Simulation summary

compound & case & functional & remark & result \\
\hline
gaseous Se(iPr)2⁻ & doublet, in loosely held pieces, anion of: diisopropylselenium & ωB97X-D3(BJ) & the ion is at best metastable & shortest Se-C distance 1.965 Å \\
gaseous Se(CF3)2⁻ & doublet, anion of: bis(trifluoromethyl)selenium & ωB97X-D3(BJ) & - & shortest Se-C distance (center to ligand) 1.920 Å; longest Se-C distance (center to ligand) 2.649 Å; C-Se-C angle 87 degrees \\